Computed values

Q: What does one-shot HSE06 on r2SCAN+rVV10 orbitals and geometries give for a free-standing (110) film of 6 cation layers cut from tetragonal (P42/nmc) ZrO2 (indexed on a 3.6 × 3.6 × 5.2 Å cell, with 1 × (O replaced by 2 F) on each face per 26 Å² cell) (remark: not checked against measurements)?
A: The polymorph energy of the bulk from which the slab was cut, measured from the monoclinic (P21/c) bulk is 96.6 meV per cation.

Task: estimate the r2SCAN on r2SCAN+rVV10 geometries result for a free-standing (111) film of 2 cation layers cut from polar orthorhombic (Pca21) HfO2 (polar axis c, in-plane lattice relaxed, with areas as cut, bare, faces named by its polarization as cut) (remark: not checked against measurements).
Answer: polymorph energy of the bulk from which the slab was cut, measured from the monoclinic (P21/c) bulk 61.7 meV per cation

Q: What does r2SCAN on r2SCAN+rVV10 geometries give for a free-standing (011) film of 8 cation layers cut from polar orthorhombic (Pca21) Hf0.5Zr0.5O2 (polar axis c, Hf and Zr in alternate planes, with 1 NH3 taken up on each face per 37 Å² cell) (remark: not checked against measurements)?
A: The polymorph energy of the bulk from which the slab was cut, measured from the monoclinic (P21/c) bulk is 54.6 meV per cation.